First-principles data

According to RPBE//r²SCAN+rVV10, the ligand transfer F* + HCOOH → HCOO* + HF, which hands HCOO to a top Al atom (originally bonded to 2 O and 2 F) on fluorinated alpha-Al<sub>2</sub>O<sub>3</sub>(0001), 10.2 F/nm² (1.37 nm² cell) (remark: r2SCAN+rVV10 missed its lab check on barriers; a lower path may exist; the starting site has a lower form) has an activation barrier (from the adsorbed state) of 1.41 eV, a transition-state energy (relative to the separated reactants) of 0.54 eV, a reverse barrier (from the adsorbed products) of 0.61 eV and an overall barrier (largest rise from any state to a later one, desorption included) of 1.41 eV. According to HSE06-D3(BJ)//r²SCAN+rVV10 with a ωB97M-V cluster correction, the etch step (*Ge)GeF3 → *GeF + GeF2(g) (GeF2 leaving; once the site has reacted with 2 HF) on Ge(110), with one H on each top Ge atom (1.36 nm² cell) (remark: r2SCAN+rVV10 missed its lab check on barriers) has an activation barrier of 0.71 eV. According to RPBE//r²SCAN+rVV10, the reaction O-Fe(iPr-amd)* + HCOOH → O-Fe(O2CH)* + HiPr-amd (co-reactant's ligand exchange; following O-H* + Fe(iPr-amd)2 → O-Fe(iPr-amd)* + HiPr-amd; the grafted Fe is bonded to one O and one OH of the surface; iPr-amd = N,N'-diisopropylacetamidinato) on α-cristobalite SiO2(101) with 4.9 single silanols per nm² (1.63 nm² cell) (remark: r2SCAN+rVV10 missed its lab check on barriers; a lower path may exist) has an activation barrier (from the adsorbed state) of 0.08 eV, a transition-state energy (relative to the separated reactants) of -0.11 eV, a reverse barrier (from the adsorbed products) of 0.49 eV and an overall barrier (largest rise from any state to a later one, desorption included) of 0.08 eV. At the r²SCAN+rVV10 level, the etch step *HfF4 + *O + HF(g) + HF(g) → *HfF4-F + *O-H + HF(g) (HF splitting its H-F bond over HfF4 and O, with a second HF as the proton's relay) on fluorinated monoclinic HfO<sub>2</sub>(-111) surface at a F coverage of 18.3 nm⁻² (at a site where one Hf atom starts bonded to O at 1.96, O at 1.98, O at 2.22, F at 2.01, F at 2.05, F at 2.14, F at 2.34 Å, 1.31 nm² cell) (remark: not checked against measurements; the surface is metastable, as it has a lower form) shows an activation barrier (from the adsorbed state) of 1.26 eV and a transition-state energy (relative to the separated reactants) of -0.11 eV. At the HSE06-D3(BJ)//r²SCAN+rVV10 level, the etch step (*N)2(*NH)SiF + CHF3(g) → (*N)2SiF2 + *NH(CHF2) (CHF3 breaking the Si-N back bond (to *NH)) on a-Si<sub>3</sub>N<sub>4</sub> (4.3 F nm⁻², 4.3 NH nm⁻²) (at the Si that starts bonded to F at 1.59, N at 1.69, N at 1.80 and N at 1.84 Å, whose 1.69 Å bond breaks, 1.16 nm² cell) (remark: r2SCAN+rVV10 missed its lab check on barriers; a state is metallic, and so sensitive to the k-mesh; a structure isn't fully relaxed; its edge-sharing tetrahedra may be unusually reactive; its electronic state is in doubt; one patch of a glass that a learned potential made; one site of one small amorphous model; other bonds change too; the surface is metastable, as it has a lower form) shows an activation barrier (from the adsorbed state) of 2.61 eV, a transition-state energy (relative to the separated reactants) of 2.30 eV, a reverse barrier of 4.74 eV and an overall barrier (largest rise from any state to a later one) of 2.61 eV. According to r²SCAN+rVV10, the reaction C3H8(g) → CH(CH3)2* + H* (dissociative adsorption; CH(CH3)2 goes to the In atom and H to the N atom) at two top atoms that face each other across a trough (bare In and bare N) on clean (10-10) surface of InN (1.61 nm² cell) (remark: this method missed its lab check on barriers) has an activation barrier (from the adsorbed state) of 0.80 eV, a transition-state energy (relative to the separated reactants) of 0.30 eV, a reverse barrier of 1.53 eV and an overall barrier (largest rise from any state to a later one) of 0.80 eV. At the r²SCAN+rVV10 level, the reaction N-GaMe2* + N → N-GaMe(CH2)* + NH (hydrogen abstraction by a radical; following N-H* + GaMe3 → N-GaMe2* + CH4; the grafted Ga is bonded to one N and one NH2 of the surface) on GaN(10-10) with every surface Ga capped by one NH<sub>2</sub> and every surface N by one H (0.99 nm² cell) (remark: not checked against measurements) shows an activation barrier (from the adsorbed state) of 0.71 eV, a transition-state energy (relative to the separated reactants) of 0.63 eV, a reverse barrier (from the adsorbed products) of 0.12 eV and an overall barrier (largest rise from any state to a later one, desorption included) of 0.83 eV. At the r²SCAN+rVV10 level, the reaction SiH2Cl* → SiH2* + Cl* (decomposition of an adsorbed fragment; the group's Cl moves to a surface Si atom that is three or more bonds from its site, and its Si atom bonds to a surface Si atom that is two bonds from its site) at the two atoms of one dimer (Si-SiH2Cl and Si-Cl) on otherwise clean Si(001)-2×1 under −1.5% in-plane strain (2.29 nm² cell) (remark: this method missed its lab check on barriers; a state with two lone dangling bonds may have a lower, spin-polarized form; the reference surface relaxed to a lower form) shows an activation barrier of 0.48 eV and a reverse barrier of 1.04 eV.